Li$_2$MgAg$_4$Zn(10$\bar{1}$0) (R$\bar{3}$m, #166), 3.9 Å film
functional: PET-OMAD-S (machine-learned potential)
γ$_{surf}$: 1.0 J m⁻²

sinoite (Si$_2$N$_2$O), (110) facet, 9.4 Å film
functional: PET-OMat-S (machine-learned potential)
γ$_{surf}$: 1.9 J m⁻²

Sc$_3$InN$_4$(010) (C2/m, #12), 6.5 Å film
functional: PET-OMat-S (machine-learned potential)
γ$_{surf}$: 2.1 J m⁻²

CaGa2Sb2 (R-3m), (11-20) surface, 4.4 Å film
functional: rSCAN
remark: doubtful: it includes the strain energy of another functional's geometry
γ$_{surf}$: 0.5 J m⁻²

Mg$_2$CdZnS$_4$(11$\bar{2}$0) (R$\bar{3}$m, #166), 7.4 Å film
functional: LAK
remark: doubtful: it includes the strain energy of another functional's geometry
γ$_{surf}$: 0.7 J m⁻²

V$_2$CN(110) (P4/mmm, #123), 8.3 Å film
functional: GGA-PBEsol
remark: doubtful: it includes the strain energy of another functional's geometry
γ$_{surf}$: 1.5 J m⁻²

cubic Na3SbSe4 (I-43m), (001) surface, 7.4 Å film
functional: GGA-PBE
remark: doubtful: it includes the strain energy of another functional's geometry
γ$_{surf}$: 0.1 J m⁻²

TaNbN2 (Imm2), (100) surface, 4.4 Å film
functional: GGA-PBE
remark: doubtful: it includes the strain energy of another functional's geometry
γ$_{surf}$: 3.0 J m⁻²

W$_3$Ag(010) (Cmmm, #65), 8.8 Å film
functional: PET-MAD-S 1.6 (machine-learned potential)
γ$_{surf}$: 2.6 J m⁻²

Cd$_5$SSe$_4$(11$\bar{2}$0) (R3m, #160), 8.7 Å film
functional: Stillinger-Weber (force field)
γ$_{surf}$: 0.8 J m⁻²

wurtzite ZnO (P63mc), (10-10) surface, 5.7 Å film
functional: PW91
γ$_{surf}$: 1.0 J m⁻²

CoPd(11$\bar{2}$0) (P$\bar{6}$m2, #187), 5.3 Å film
functional: PET-OMat-S (machine-learned potential)
γ$_{surf}$: 1.7 J m⁻²

Hg$_2$ZnTe$_3$(010) (Imm2, #44), 13.3 Å film
functional: PET-OMat-S (machine-learned potential)
γ$_{surf}$: 0.1 J m⁻²

ZrTiO$_4$(100) (I$\bar{4}$m2, #119), 7.8 Å film
functional: MACE-MPA-0 (machine-learned potential)
γ$_{surf}$: 0.5 J m⁻²

chalcopyrite AgGaS$_2$(110), 8.0 Å film
functional: LDA
remark: doubtful: it includes the strain energy of another functional's geometry
γ$_{surf}$: 0.6 J m⁻²

wurtzite AlSb(11$\bar{2}$0) (P6$_3$mc, #186), 6.5 Å film
functional: GGA-PBEsol
γ$_{surf}$: 0.6 J m⁻²

Y$_2$ScInN$_4$(11$\bar{2}$0) (R$\bar{3}$m, #166), 6.8 Å film
functional: PET-OMAD-S (machine-learned potential)
γ$_{surf}$: 2.0 J m⁻²

baddeleyite-type TaNO(001), 7.6 Å film
functional: LDA
γ$_{surf}$: 2.1 J m⁻²

YTaO$_4$(100) (I$\bar{4}$m2, #119), 8.0 Å film
functional: GGA-PBEsol
remark: doubtful: it includes the strain energy of another functional's geometry
γ$_{surf}$: 0.7 J m⁻²

BaAl4 (I4/mmm), (100) surface, 13.6 Å film
functional: GGA-PBEsol
γ$_{surf}$: 0.9 J m⁻²

Y$_2$PtPdBi$_2$(11$\bar{2}$0) (R3m, #160), 9.4 Å film
functional: GGA-PBE
remark: doubtful: it includes the strain energy of another functional's geometry
γ$_{surf}$: 1.0 J m⁻²

Cu3Au-type VPt$_3$(111), 8.9 Å film
functional: BLYP
remark: doubtful: it includes the strain energy of another functional's geometry
γ$_{surf}$: 1.2 J m⁻²

Fe(111) (Fm$\bar{3}$m, #225), 17.7 Å film
functional: MACE-MPA-0 (machine-learned potential)
γ$_{surf}$: 2.4 J m⁻²
experimental value: Fe (bcc, Im-3m): mean surface energy 2.1 J/m²

rhombohedral perovskite BiAlO$_3$(11$\bar{2}$0), 10.7 Å film
functional: optB88-vdW
remark: doubtful: it includes the strain energy of another functional's geometry
γ$_{surf}$: 1.5 J m⁻²